Calculated properties

When a substitutional Ca impurity at the Al site in Ni$_2$Al$_3$ [P$\bar{3}$m1] (most stable of the symmetry-inequivalent sites) is calculated with PBEsol on r2SCAN geometries (remark: not checked against measurements), the solution energy of Ca relative to bulk Ca and bulk Al is 2.38 eV.
When a substitutional Pt impurity at the Al site in vanadium aluminum carbide (V$_2$AlC) [P6$_3$/mmc] is calculated with optB86b-vdW on r2SCAN geometries (remark: not checked against measurements), the solution energy of Pt relative to bulk Pt and bulk Al is -0.39 eV.
When a substitutional Ca impurity at the Al site in Mo$_3$Al [Pm$\bar{3}$n] (element-rich limits at μ$_i$ = μ$_i$(pure element) or where a vacancy formation energy reaches zero, other compounds neglected) is calculated with DFT-r2SCAN (remark: not checked against measurements), the dissolution energy of Ca from bulk Ca (Mo-rich) is 3.89 eV and the dissolution energy of Ca from bulk Ca (Al-rich) is 4.91 eV.
We ran DFT-r2SCAN on a substitutional Zr impurity at the vanadium site in divanadium nitride (V$_2$N) [P$\bar{3}$1m] (remark: not checked against measurements) and found that its solution energy of Zr relative to bulk Zr and bulk V is 0.62 eV.
We ran PBEsol on rescaled r2SCAN geometries on one N atom captured by the B monovacancy in titanium diboride (TiB$_2$) [P6/mmm] (N coordinated by 3 B, vacancy formation energy included, N from NH$_3$ releasing H$_2$, removed B referenced to elemental B) (remark: not checked against measurements) and found that its solution energy E$_{sol}$ excluding zero-point energy is 3.77 eV and its solution energy with zero-point vibrational energy (ZPVE) evaluated at the r2SCAN level is 3.34 eV.
When one H atom captured by the B monovacancy in niobium diboride (NbB$_2$) [P6/mmm] (H neighboring 1 B, incl. B vacancy formation, μ_H from H$_2$(g), μ_B from pure B) is calculated with RPBE on rescaled r2SCAN geometries (remark: not checked against measurements; the real crystal is probably full of vacancies, unlike this ideal one), the solution energy E$_{sol}$ excluding zero-point energy is 1.10 eV and the solution energy with zero-point vibrational energy (ZPVE) evaluated at the r2SCAN level is 1.18 eV.
When a substitutional Nb impurity at the Pd site in palladium silicide (Pd$_2$Si) [P$\bar{6}$2m] (lowest-energy inequivalent site, rich limits bounded by the elemental phases or spontaneous vacancy formation, competing compounds not considered) is calculated with optB86b-vdW on r2SCAN geometries (remark: not checked against measurements), the dissolution energy of Nb from bulk Nb (Pd-rich) is 0.91 eV and the dissolution energy of Nb from bulk Nb (Si-rich) is -0.10 eV.
We ran PBEsol on r2SCAN geometries on V interstitial in a-W$_4$N (relaxed from the largest voids, site-averaged) (remark: not checked against measurements; a learned potential made the glass) and found that its insertion energy relative to bulk V is -0.05 eV.